{"formula": "melt-quenched amorphous InGaZnO₄ (quench rate 3 K/ps)", "case": "Zn atom (bonded to 4 O; 3.70 Å from the defect) at an O vacancy holding two H (charge +2; as one H on metal and a hydroxyl; the missing O was bonded to 3 In and 1 Zn; nearest metals In at 2.1 Å, In at 2.1 Å, In at 2.6 Å, Zn at 2.7 Å and Ga at 3.2 Å)", "xc": "HSE06 on r2SCAN geometries", "remark": "such values missed their lab check; a learned potential made the glass", "QCC C_Q for Zn-67 [MHz]": 18.7}